Relaxed structures from a DFT study of the aqueous oxidation of the Si-Ge bond of SiH2(GeH3)-GeH3 (a cluster model of SiGe) by H2O2; 6 further explicit waters

They can include metastable forms and fragments. Learned potentials proposed many of the starting structures.

The reactants' complex (2 Ge, 22 H, 8 O and 1 Si atoms, singlet), relaxed in B3LYP-D4 in a continuum of water:
33
pbc="F F F"
Ge 2.995 1.083 -1.95
Si 2.863 -1.127 -1.049
Ge 3.599 -1.162 1.226
O -1.739 -2.019 -1.229
O -2.296 -1.932 0.098
O -1.846 1.909 2.079
O -0.712 0.403 -1.611
O -2.944 2.065 -1.546
O -0.147 -1.855 1.664
O -3.595 0.43 0.561
O 0.309 0.727 0.942
H 2.266 2.093 -1.044
H 4.473 1.518 -2.055
H 2.375 1.16 -3.361
H 1.473 -1.641 -1.141
H 3.732 -2.032 -1.851
H 3.171 -2.465 1.935
H 3.02 0.028 2.016
H 5.139 -1.068 1.288
H -1.488 -1.979 0.693
H 1.145 1.172 1.147
H -2.541 1.379 1.617
H -1.946 1.694 3.019
H -1.375 -1.094 -1.389
H -1.46 1.043 -1.66
H -3.324 1.508 -0.825
H -3.534 1.936 -2.304
H 0.58 -2.433 1.386
H 0.147 -0.937 1.435
H -4.496 0.23 0.856
H -3.164 -0.445 0.383
H -0.405 1.225 1.419
H -0.277 0.586 -0.746

The products' complex (2 Ge, 22 H, 8 O and 1 Si atoms, singlet), relaxed in B3LYP-D4 in a continuum of water:
33
pbc="F F F"
Ge -1.152 3.023 2.371
Si -0.91 2.76 0.006
Ge -2.927 0.558 -1.104
O -1.33 1.221 -0.464
O 2.056 0.449 1.867
O -0.458 -0.648 1.529
O 2.572 -3.169 -0.089
O -0.115 -3.049 0.214
O 0.638 0.027 -2.111
O -0.678 -2.342 -2.413
O 2.871 -0.529 -0.562
H -2.489 2.417 2.848
H -0.009 2.333 3.143
H -1.143 4.521 2.747
H 0.502 2.976 -0.401
H -1.767 3.747 -0.704
H -3.129 -0.748 -0.33
H -3.981 1.628 -0.793
H -2.7 0.346 -2.605
H -0.252 -2.2 0.703
H 1.928 1.409 1.827
H 0.438 -0.277 1.713
H -0.81 -0.057 0.834
H 2.852 -1.511 -0.396
H 2.966 -3.461 0.747
H 1.588 -3.18 0.066
H -0.385 -2.846 -0.713
H 1.447 -0.149 -1.575
H 0.013 0.467 -1.498
H -1.608 -2.105 -2.549
H -0.201 -1.473 -2.362
H 2.429 0.197 0.988
H 3.745 -0.336 -0.932

An intermediate (2 Ge, 22 H, 8 O and 1 Si atoms, singlet), relaxed in B3LYP-D4 in a continuum of water:
33
pbc="F F F"
Ge 3.895 -3.022 -0.393
Si 1.682 -1.805 -0.254
Ge 1.607 -1.447 -2.635
O -0.017 -0.869 -0.217
O -0.614 -0.819 1.11
O -2.974 2.778 1.572
O -0.441 1.395 -1.2
O -2.973 1.194 -1.752
O 0.882 1.088 2.405
O -3.137 0.154 0.754
O -0.36 2.981 0.798
H 3.927 -4.374 -1.184
H 5.112 -2.251 -1.012
H 4.459 -3.449 1.008
H 1.02 -2.979 0.381
H 2.259 -0.786 0.668
H 0.328 -0.813 -3.233
H 1.814 -2.802 -3.354
H 2.795 -0.549 -3.059
H -0.074 -0.138 1.59
H 0.131 2.42 1.441
H -3.111 1.822 1.37
H -3.116 2.859 2.527
H -0.225 0.443 -0.795
H -1.412 1.351 -1.499
H -3.19 0.733 -0.904
H -3.156 0.551 -2.454
H 0.798 1.128 3.371
H 1.819 0.894 2.237
H -2.245 -0.251 0.908
H -3.786 -0.481 1.092
H -1.295 2.977 1.127
H -0.402 2.07 -0.416
